{"formula": "orthorhombic V3C", "sg": "#63", "xc": "AM05", "remark": "doubtful: it includes the strain energy of another functional's geometry", "formation energy per atom [eV per atom]": -0.4}
{"formula": "TiIr4Al3", "sg": "P4/mmm", "xc": "PBEsol", "formation energy per atom [eV per atom]": -0.9}